[r2SCAN+rVV10] CrMoRu6Al4 (space group No. 38): density of states N(E) averaged over approximately EF ± 0.4 eV = 0.449 states/eV per atom, spin polarization near EF = 25.56 %, maximum local spin moment = 2.356 μB
[GAM] SrAu2Ga2 (space group No. 67): density of states N(E) averaged over approximately EF ± 0.4 eV = 0.454 states/eV per atom
[HSE12] Ti2NbAl9 (space group No. 139), point defect Hf(Ti), 1 out of 8: density of states N(E) averaged over approximately EF ± 0.4 eV = 0.235 states/eV per atom
[DFT (PBEsol)] Pd2AuSe3 (space group P-3m1), Cu substituting for Au, 1 in 6: density of states N(E) averaged over approximately EF ± 0.4 eV = 0.380 states/eV per atom
[DFT (PBEsol)] YNiIn2 (space group Cmcm): density of states N(E) averaged over approximately EF ± 0.4 eV = 0.471 states/eV per atom
[HISS] Mg2PdZn5 (space group No. 139): density of states N(E) averaged over approximately EF ± 0.4 eV = 0.255 states/eV per atom
[r2SCAN+rVV10] FeOsAl4 (space group No. 26): density of states N(E) averaged over approximately EF ± 0.4 eV = 0.418 states/eV per atom, spin polarization near EF = 15.31 %, maximum local spin moment = 1.524 μB
[r2SCAN+rVV10] In2Sb2Ga2Te9 (space group No. 12): density of states N(E) averaged over approximately EF ± 0.4 eV = 0.295 states/eV per atom
[DFT (PBEsol)] Ti2Pt3Ni3 (space group Pmmm): density of states N(E) averaged over approximately EF ± 0.4 eV = 0.564 states/eV per atom
[r2SCAN+SOC] Ta4SnC2As (space group No. 187): density of states N(E) averaged over approximately EF ± 0.4 eV = 0.368 states/eV per atom
[r2SCAN meta-GGA] TiNb2TaCo4Si4 (space group No. 25): density of states N(E) averaged over approximately EF ± 0.4 eV = 0.837 states/eV per atom
[optB86b-vdW] Ni12Sn3Bi (space group No. 123), point defect Zn(Ni) (site 3 of 5), 8.33% Zn-doped: density of states N(E) averaged over approximately EF ± 0.4 eV = 0.716 states/eV per atom
[optB88-vdW] ordered BaIn3.5Al0.5 (space group No. 115), point defect In(Al)^0, 40-site supercell: density of states N(E) averaged over approximately EF ± 0.4 eV = 0.315 states/eV per atom
[DFT (PBEsol)] LaAu4Ga3 (space group P4/mmm): density of states N(E) averaged over approximately EF ± 0.4 eV = 0.437 states/eV per atom
[DFT (PBEsol)] Ta2Co3Au2 (space group No. 166): density of states N(E) averaged over approximately EF ± 0.4 eV = 0.803 states/eV per atom
[OFR2] ScPd5Al4 (space group P4/mmm): density of states N(E) averaged over approximately EF ± 0.4 eV = 0.433 states/eV per atom
[r2SCAN meta-GGA] MgHf2Ga9 (space group No. 123), point defect Ta(Hf), 1 out of 8: density of states N(E) averaged over approximately EF ± 0.4 eV = 0.369 states/eV per atom
[HISS+SOC] FeAl6Si2 (space group No. 189), point defect Ge(Si), 1 out of 6: density of states N(E) averaged over approximately EF ± 0.4 eV = 0.233 states/eV per atom
[r2SCAN meta-GGA] MgCr6P4 (space group No. 187) (remark: doubtful: it relaxed to a cell whose proportions differ from the given one's by over 8%): density of states N(E) averaged over approximately EF ± 0.4 eV = 0.678 states/eV per atom, spin polarization near EF = 17.74 %, maximum local spin moment = 2.000 μB
[r2SCAN meta-GGA] TiNb15 (space group No. 221), point defect V(Nb)^0 (site 1 of 4), 32-site supercell: density of states N(E) averaged over approximately EF ± 0.4 eV = 1.255 states/eV per atom
[r2SCAN-L] Ag5Al (space group No. 12): density of states N(E) averaged over approximately EF ± 0.4 eV = 0.268 states/eV per atom
[r2SCAN meta-GGA] MoN (molybdenum mononitride) (space group No. 156), point defect Ti(Mo), 1 out of 18: density of states N(E) averaged over approximately EF ± 0.4 eV = 0.516 states/eV per atom
[HSE06 hybrid DFT] Nb14MoIn (space group P4/mmm), neutral Nb vacancy (site 5 of 5), 32-atom cell: density of states N(E) averaged over approximately EF ± 0.4 eV = 0.853 states/eV per atom
[BEEF-vdW] Pd2CuAs (space group No. 225), point defect Ni(Cu), 1 out of 8: density of states N(E) averaged over approximately EF ± 0.4 eV = 0.473 states/eV per atom
[r2SCAN+D3(BJ)-ATM+SOC] Y8Te (space group No. 189), point defect Te(i)^0, 27-site supercell: density of states N(E) averaged over approximately EF ± 0.4 eV = 1.076 states/eV per atom
[PBEsol+D3(BJ)] Ge2SnSi2C3 (space group No. 1): density of states N(E) averaged over approximately EF ± 0.4 eV = 0.113 states/eV per atom
[r2SCAN meta-GGA] MoP (molybdenum monophosphide) (space group No. 187), point defect F(P), 5.56% F-doped: density of states N(E) averaged over approximately EF ± 0.4 eV = 0.448 states/eV per atom
[DFT (PBEsol)] karelianite (divanadium trioxide): density of states N(E) averaged over approximately EF ± 0.4 eV = 0.514 states/eV per atom, spin polarization near EF = 22.56 %, maximum local spin moment = 0.868 μB; vs expt.: ordered moment = 1.2 μB (for V)
[HSE12] TaW4Mo (space group No. 11), point defect Ti(Ta), 1 out of 4: density of states N(E) averaged over approximately EF ± 0.4 eV = 0.303 states/eV per atom
[r2SCAN+rVV10] ordered Sn0.125Ge0.25Si0.625 (space group No. 156): density of states N(E) averaged over approximately EF ± 0.4 eV = 0.100 states/eV per atom
[r2SCAN meta-GGA] Zr6CoAs2 (space group No. 157), point defect Co(i)^0, 27-site supercell: density of states N(E) averaged over approximately EF ± 0.4 eV = 0.750 states/eV per atom
[DFT-LDA] Nb4O5 (space group P42/nmc): density of states N(E) averaged over approximately EF ± 0.4 eV = 0.308 states/eV per atom